Computed values

[r2SCAN+rVV10//rev-vdW-DF2] the reaction CH3C(C)C(CH)CH3* + O* → CH3C(C)C(C)CH3* + OH* on Ru(0001) (remark: not checked against measurements): reaction energy at infinite separation of the adsorbed species = 0.51 eV
[rev-vdW-DF2 on r2SCAN+rVV10 geometries] HfSiO4 in non-crystalline form, reaction Si-O + H2 → Si-H + H-O of one molecule with one Si-O bond, one scissile bond (1.62 Å, chosen for a low TS), attacked Si center bound to 4 O, leaving-group O to 1 Si and 2 Hf at 98° and 155° to the scissile bond (remark: the same calculation in r2SCAN+rVV10 missed its lab check on reaction energies; a learned potential made the glass; other bonds change too; the search is unsure in glasses with a metal; the attacked bond doesn't fully break): reaction energy relative to the gas-phase molecule and the pristine glass (negative = exothermic) = 0.73 eV
[optB88-vdW//rev-vdW-DF2] the reaction cyclo[CH2CH2CH2CHCH]* → cyclo[CH2CH2CHCHCH]* + H* on Si-terminated C49-TiSi2(021) (axes a < c < b) (remark: not checked against measurements): reaction energy at infinite separation of the adsorbed species = 0.34 eV
[r2SCAN+rVV10] amorphous HfO2 with 6.7 OH per nm², reaction MoCl5 → MoCl4* + Cl* at a full inhibitor layer of acetic acid (bound by AcOH + OH* → C2H3O2* + H2O; 6.7 per nm²), less one molecule per cell,, 1.19 nm² cell (remark: not checked against measurements; one patch of a glass that a learned potential made; other bonds change too): energy change of reaction from isolated reactants to adsorbed products = 0.37 eV
[RPBE//rev-vdW-DF2] *SiCl2F → *SiClF + *Cl on the Ni/Si-terminated NiSi(111) facet (remark: not checked against measurements): reaction energy at infinite separation of the adsorbed species = -0.47 eV
[RPBE//r2SCAN+rVV10] p(2×2) asymmetric-dimer reconstruction of bare Si(100), etch step (*Si)2(*SiI)SiI → the surface without it + SiI2(g) (SiI2 leaving, with its neighbour's I; once the site has reacted with 1 I2), in-plane supercell area: 1.18 nm2 (remark: not checked against measurements; for the first to leave a perfect terrace; it's only for a move to another site): energy of reaction to the adsorbed products, desorption energy not included = 2.37 eV
[rev-vdW-DF2//r2SCAN+rVV10] hydroxylated α-cristobalite SiO2(101) with 4.9 single silanols per nm², reaction Al-O-H* + Hf(NMe2)4 → Al-O-Hf(NMe2)3* + HNMe2 (next cycle's ligand exchange; following O-H* + AlMe3 → O-AlMe2* + CH4 and then O-AlMe2* + H2O → O-AlMe(OH)* + CH4 and then O-AlMe(OH)* + H2O → O-Al(OH)2* + CH4; the grafted Al is bonded to one O and one OH of the surface), 1.63 nm² simulation cell (remark: not checked against measurements; other bonds change too): reaction energy ΔE, separated reactants → separated products = -0.57 eV, reaction energy from separated reactants to adsorbed products, before desorption = -2.06 eV, desorption energy of the gas-phase product = 1.49 eV
[optB88-vdW//rev-vdW-DF2] N2H4(ads) → NH2NH(ads) + H(ads) on the Ir(111) surface (remark: not checked against measurements): reaction energy at infinite separation of the adsorbed species = -0.30 eV
[optB88-vdW//rev-vdW-DF2] cleavage of adsorbed cyclo[CH(SiI)CHCHCHCH] into adsorbed cyclopentadienyl and adsorbed SiI on the Si-terminated NbSi2(10-12) surface (remark: not checked against measurements; a pose with a barely broken bond is lower): reaction energy at infinite separation of the adsorbed species = -0.30 eV
[rev-vdW-DF2//r2SCAN+rVV10] TiN(100) clean surface, reaction Hf(NMe2)3* → Hf(NMe2)2* + NMe2* (further dissociation; following Hf(NMe2)4 → Hf(NMe2)3* + NMe2*; the grafted Hf is bonded to one N of the surface), 1.16 nm² simulation cell (remark: not checked against measurements; its electronic state is in doubt): reaction energy for forming the product at the most favourable site found = 1.85 eV
[ωB97M-V//r2SCAN+rVV10] amorphous Al2O3 surface bearing 7.2 OH groups per nm², reaction [C2H5O]* + Ru(EtCp)2 → EtCp* + [C2H5O]Ru(EtCp) (Ru(EtCp)2 = bis(ethylcyclopentadienyl)ruthenium) at a full inhibitor layer of ethanol (bound by EtOH + OH* → C2H5O* + H2O; 5.4 per nm²), less one molecule per cell,, 1.11 nm² periodic slab model (remark: not checked against measurements; one patch of a glass that a learned potential made; the slab has a lower form): overall reaction energy, separated reactants to separated products = 3.91 eV
[RPBE//rev-vdW-DF2] SiCl2N(C(CH3)(NCH(CH3)2))(CH(CH3)2)* dissociation to SiCl2* + iPr-MeAMD* over the nickel-terminated (100) facet of δ-Ni2Si (lattice constants b < a < c), iPr-amd: N,N'-diisopropylacetamidinate (remark: not checked against measurements): reaction energy at infinite separation of the adsorbed species = -0.20 eV
[optB88-vdW//rev-vdW-DF2] CH3NH* → CH3* + NH* on Mo(110) (remark: not checked against measurements): reaction energy at infinite separation of the adsorbed species = -1.26 eV
[RPBE//rev-vdW-DF2] elementary step BH3* + Cl* → BH2* + HCl* on Cu(111) (remark: not checked against measurements): reaction energy at infinite separation of the adsorbed species = 1.17 eV
[optB88-vdW//rev-vdW-DF2] CH3N(ads) → CH3(ads) + N(ads) on Si-terminated RhSi(011) (MnP type, axes b < a < c) (remark: not checked against measurements): reaction energy at infinite separation of the adsorbed species = -0.07 eV
[RPBE//rev-vdW-DF2] the reaction H2O* + O* → 2 OH* on Ru/Si-terminated CsCl-type RuSi(110) (remark: not checked against measurements): reaction energy at infinite separation of the adsorbed species = -0.48 eV
[RPBE//rev-vdW-DF2] CH2NH2(ads) → CHNH2(ads) + H(ads) on the W(110) surface (remark: not checked against measurements): reaction energy at infinite separation of the adsorbed species = -0.39 eV
[optB88-vdW//rev-vdW-DF2] *Mo(CO)4 → *Mo(CO)3 + *CO on the Si-terminated (110) facet of Mo5Si3 (remark: this method puts whole depositions too far uphill): reaction energy at infinite separation of the adsorbed species = -0.36 eV
[r2SCAN+rVV10//rev-vdW-DF2] reaction Ni(PF3)4* → Ni(PF3)3* + PF3* on Al/Ni-terminated NiAl(110) precovered with 4.9 Al(CH3) per nm², periodic surface cell of 1.64 square nanometres (remark: this method puts whole depositions too far uphill): reaction energy at infinite separation of the adsorbed species = -1.27 eV
[RPBE//rev-vdW-DF2] elementary step CH3CHC(O)CHCHC* + O* → CH2CHC(O)CHCHC* + OH* on Rh(211) (remark: not checked against measurements): reaction energy at infinite separation of the adsorbed species = -0.27 eV
[rev-vdW-DF2] reaction MoH2Cp2* → MoHCp2* + H* on Si-terminated hexagonal MoSi2(10-11) (remark: this method puts whole depositions too far uphill; the surface itself rearranges): reaction energy at infinite separation of the adsorbed species = -1.12 eV
[r2SCAN+rVV10//rev-vdW-DF2] the reaction Al(N(CH3)2)3* → Al(N(CH3)2)2* + N(CH3)2* on Al/Co-terminated CoAl(110) (remark: this method puts whole depositions too far uphill; the slab's lower magnetic state isn't used): reaction energy at infinite separation of the adsorbed species = -0.20 eV
[optB88-vdW//rev-vdW-DF2] *CHNH → *CH + *NH on the Si-terminated (110) facet of Mo3Si (remark: not checked against measurements): reaction energy at infinite separation of the adsorbed species = -0.36 eV
[optB88-vdW//rev-vdW-DF2] reaction AlH(acac)* → Al(acac)* + H* on Al/Rh-terminated RhAl(110), acac: acetylacetonate (remark: this method puts whole depositions too far uphill): reaction energy at infinite separation of the adsorbed species = -0.01 eV
[r2SCAN+rVV10//rev-vdW-DF2] surface step SiN(ads) → N(ads) + Si(ads) on NiSi2(111) with Si termination (remark: not checked against measurements): reaction energy at infinite separation of the adsorbed species = 1.03 eV
[r2SCAN+rVV10] amorphous Si3N4 with 4.3 NH2 and 4.3 NH per nm², carrying the product of Ru(dmbd)(CO)3 → Ru(dmbd)(CO)2* + CO, reaction Ru(dmbd)(CO)2* + H2 → Ru(dmbd)(CO)(H2)* + CO (with the co-reactant's H-H bond parted), 1.16 nm² periodic slab model (remark: not checked against measurements; its edge-sharing tetrahedra may be unusually reactive; one patch of a glass that a learned potential made; the slab has a lower form): energy change of reaction from isolated reactants to adsorbed products = 1.32 eV, overall reaction energy, separated reactants to separated products = 1.37 eV, E_des of the gaseous product = 0.05 eV
[rev-vdW-DF2] the reaction IrH(PF3)2* → Ir(PF3)2* + H* on Si-terminated IrSi(011) (axes b < a < c) (remark: this method puts whole depositions too far uphill): reaction energy at infinite separation of the adsorbed species = -0.13 eV
[r2SCAN+rVV10//rev-vdW-DF2] the reaction CH2CC* → CHCC* + H* on Ni(111) (remark: not checked against measurements): reaction energy at infinite separation of the adsorbed species = 0.24 eV
[optB88-vdW//rev-vdW-DF2] the reaction CHC* → C2* + H* on Si-terminated ZrSi2(021) (axes c < a < b) (remark: not checked against measurements): reaction energy at infinite separation of the adsorbed species = -0.07 eV
[rev-vdW-DF2] surface decomposition of Al(CH3)F* to Al(CH3)* + F* on the Al termination of RuAl(100) (remark: this method puts whole depositions too far uphill): reaction energy at infinite separation of the adsorbed species = 0.66 eV
[rev-vdW-DF2//r2SCAN+rVV10] (3 NH2 + 1 NH3) per 4 top Al atoms on AlN(0001), reaction N-H* + Ru(C6H6)(chd) → N-Ru(C6H6)(chd·H)* (Ru(C6H6)(chd) = (benzene)(1,3-cyclohexadiene)ruthenium), 1.00 nm² periodic slab model (remark: not checked against measurements; includes a surface proton's move; the polar slab has an unscreened field): reaction energy to the adsorbed products relative to the separated reactants (annealed surface) = 0.86 eV
[RPBE//rev-vdW-DF2] reaction HCl* → Cl* + H* on Si-terminated CoSi2(111) precovered with 5.4 SiCl per nm², periodic surface cell of 1.12 square nanometres (remark: not checked against measurements): reaction energy at infinite separation of the adsorbed species = -0.42 eV